compound & space group & case & theory & adsorption energy of OH by r2SCAN [eV] \\
\hline
HfTaB$_3$(131) surface & Cmcm, orthorhombic & slab: large & r²SCAN & -1.671 \\
MoMnAs$_2$(101) surface & Pmn2$_1$, orthorhombic & slab: large & r²SCAN & -0.871 \\